{"formula": "Zr10In3Bi3", "sg": "P-62m", "xc": "r2SCAN meta-GGA", "bulk modulus K [GPa]": 104}
{"formula": "Ca8Mn3N8", "sg": "C2/m", "xc": "r2SCAN meta-GGA", "bulk modulus K [GPa]": 79}
{"formula": "Ba4AsO", "sg": "Cm", "xc": "r2SCAN+rVV10", "bulk modulus K [GPa]": 14}
{"formula": "Sr2SnS4", "sg": "Pnma", "xc": "r2SCAN+rVV10", "bulk modulus K [GPa]": 38}
{"formula": "La4Sb3As", "sg": "Cmmm", "xc": "r2SCAN+rVV10", "bulk modulus K [GPa]": 60}
{"formula": "Ruddlesden–Popper potassium tetrafluoronickelate(II)", "xc": "r2SCAN+U", "bulk modulus K [GPa]": 55, "expt.": "bulk modulus 56.3 GPa (powder, 298 K, high-pressure XRD)"}
{"formula": "Sr3LaSi8", "sg": "P-4m2", "xc": "r2SCAN meta-GGA", "bulk modulus K [GPa]": 64}
{"formula": "L10 CoNi", "xc": "r2SCAN meta-GGA", "bulk modulus K [GPa]": 224}
{"formula": "C4H8AsOPS2", "sg": "P-1", "xc": "r2SCAN+rVV10", "bulk modulus K [GPa]": 15}
{"formula": "CaY6S8", "sg": "Fm-3m", "xc": "r2SCAN meta-GGA", "bulk modulus K [GPa]": 84}
{"formula": "C8H2Cu2O6", "sg": "R-3", "xc": "r2SCAN+rVV10", "bulk modulus K [GPa]": 21}
{"formula": "NbCrGaC", "sg": "P-3m1", "xc": "r2SCAN meta-GGA", "bulk modulus K [GPa]": 157}
{"formula": "Na2CdSnS4", "sg": "I-4", "xc": "r2SCAN+rVV10", "bulk modulus K [GPa]": 27}
{"formula": "Cu2GaAl2", "sg": "Pmmn", "xc": "r2SCAN meta-GGA", "bulk modulus K [GPa]": 112}
{"formula": "BaPdAl", "sg": "P2_13", "xc": "r2SCAN meta-GGA", "bulk modulus K [GPa]": 48}
{"formula": "Y7Cu2Te2", "sg": "Imm2", "xc": "r2SCAN meta-GGA", "bulk modulus K [GPa]": 60}
{"formula": "CoIrAl2", "sg": "Fm-3m", "xc": "r2SCAN meta-GGA", "bulk modulus K [GPa]": 203}
{"formula": "Ni4Ge3Si", "sg": "Pm", "xc": "r2SCAN meta-GGA", "bulk modulus K [GPa]": 156}
{"formula": "CsCl-type SmTl", "xc": "r2SCAN meta-GGA", "bulk modulus K [GPa]": 60}
{"formula": "Nd4PdO7", "sg": "P-1", "xc": "r2SCAN meta-GGA", "bulk modulus K [GPa]": 139}
{"formula": "VMo2Si6", "sg": "C222", "xc": "r2SCAN meta-GGA", "bulk modulus K [GPa]": 204}
{"formula": "Y3Sb2Te", "sg": "Immm", "xc": "r2SCAN+rVV10", "bulk modulus K [GPa]": 67}
{"formula": "MgRhPtAl", "sg": "F-43m", "xc": "r2SCAN meta-GGA", "bulk modulus K [GPa]": 175}
{"formula": "Sr2NiRhO6", "sg": "P2_1/c", "xc": "r2SCAN+U", "bulk modulus K [GPa]": 147}
{"formula": "Sc3MgAg4", "sg": "P4/mmm", "xc": "r2SCAN meta-GGA", "bulk modulus K [GPa]": 82}
{"formula": "MgGe4V2O12", "sg": "P1", "xc": "r2SCAN+U", "bulk modulus K [GPa]": 109}
{"formula": "TaRh3Al2", "sg": "P4/mmm", "xc": "r2SCAN meta-GGA", "bulk modulus K [GPa]": 232}
{"formula": "Mg4NiZn3", "sg": "P4/mmm", "xc": "r2SCAN meta-GGA", "bulk modulus K [GPa]": 66}
{"formula": "Gd2Si4CN6", "sg": "P2_1/c", "xc": "r2SCAN meta-GGA", "bulk modulus K [GPa]": 176}
{"formula": "Y3ZnGa2", "sg": "P4/mmm", "xc": "r2SCAN meta-GGA", "bulk modulus K [GPa]": 70}
{"formula": "Ca2RhPt3Si4", "sg": "P-4m2", "xc": "r2SCAN meta-GGA", "bulk modulus K [GPa]": 145}
{"formula": "Cu3Au2Si", "sg": "Cm", "xc": "r2SCAN meta-GGA", "bulk modulus K [GPa]": 139}